Calculated properties

CuCd2GaTe4 (I-42m)
functional: HSEsol
ΔEf: -0.5 eV atom⁻¹

MgZn15Ga8O16N8 (P1)
functional: B3LYP
ΔEf: -1.3 eV atom⁻¹

Ta2Cr (I4/mmm)
functional: r2SCAN+rVV10
ΔEf: 0.1 eV atom⁻¹

In3GaSnSb2Te (Cm)
functional: r2SCAN+rVV10
ΔEf: -0.2 eV atom⁻¹